| Compound | Symmetry | System | Theory | Remark | Lattice thermal conductivity at 300 K (1e17 defects/cm³) [W/(m K)] | Lattice thermal conductivity at 300 K (1e18 defects/cm³) [W/(m K)] | Lattice thermal conductivity at 300 K (1e19 defects/cm³) [W/(m K)] | Lattice thermal conductivity at 300 K (1e20 defects/cm³) [W/(m K)] |
|---|---|---|---|---|---|---|---|---|
| 3C-SiC | F-43m | Li on Si's site, neutral, 3 unpaired electrons | HSE06 (partly with r²SCAN force constants) + T-matrix and Boltzmann transport | the same calculation in r2SCAN missed its lab check; leaves out scattering by the defect's spin or reorientation; may not be converged in the phonon mesh; the change in the bonds probably reaches beyond the atoms calculated; from a small supercell, whose images affect the defect strongly | 540 | 526 | 436 | 234 |